alumina [C2/c, #15], (010) slab, 8.6 Å film
functional: DFT-LDA
ionization potential: 7.20 eV

Pb₃CdSeTe₃ [Cm, #8], (010) slab, 6.6 Å film
functional: HSE06 hybrid DFT
ionization potential: 5.02 eV